DFT results

* CsSmS$_{2}$ (space group #166), (0001) face, outermost layer a half-occupied layer of Cs, subsurface S: r²SCAN+rVV10 γ$_{surf}$ 0.54 J/m²
* Rb$_{2}$Pd$_{3}$Se$_{4}$ (space group #70), $\mathrm{Va_{Pd}}$ defect, lattice site 8a (0.12 0.12 0.12), growth environment most favourable for its incorporation: r²SCAN+rVV10 with HSE06 band edges E$_{form}$ (E$_{F}$ at midgap) 1.17 eV